Simulation summary

Crystal & Space group & System & Method & Electron work function [eV] \\
\hline
tetragonal Ru5ZrSc4 & P4/mmm & (110) slab, slab thickness = 6.8 Å & r2SCAN+SOC & 4.30 \\